DFT results

crystal, space group, system, method, electronic density of states near the Fermi level (within about 0.2 eV) [states/eV per atom]
(110)-oriented ordered Sr0.5Ca2.5Mg2 surface, "P4/mmm, no. 123", 8.4 Å slab, r2SCAN meta-GGA, 0.960